Simulation summary

Bi$_2$Te$_3$, substitutional Br impurity at the Te site (site 2 of 3) in a sheet, 1 out of 18; PBEsol; calculated widest band gap in the vicinity of the Fermi level 0.980 eV; calculated HOMO-LUMO energy gap ΔE$_{HL}$ 0.000 eV
CaRhBi$_2$ (100) surface (P4/nmm), 6.8 Å slab; r²SCAN+SOC; electronic DOS in a window of about ±0.2 eV centered on the Fermi energy 0.502 states/eV per atom
Li$_2$SO$_4$ (Cmcm), neutral Li on the S site, supercell of 42 atoms; PBEsol; net spin magnetisation per cell 5 μ_B; maximum spin magnetic moment on a single atom 1.222 μ_B
CrPt$_6$In (P4/mmm), substitutional Sn impurity at the In site, 1 out of 4; PBEsol+DMFT; largest lasting magnetic moment of any d shell in the paramagnetic regime 3.521 μ_B; max. d-shell μ$_{inst}$ 3.767 μ_B